Calculated properties

| crystal | space group | theory | formation enthalpy [eV per atom] | measured |
|---|---|---|---|---|
| Ni2B | Fm-3m | r2SCAN | -0.25 | Ni2B (tetragonal, I4/mcm): formation enthalpy -63.8 kJ/mol (298 K) |
| AlF₂NSeSi | C2 | r2SCAN+rVV10 | -2.23 | - |
| MoSe₄ | P1 | r2SCAN+rVV10 | -0.43 | - |
| CuNiW₂ | P1 | r2SCAN | 0.03 | - |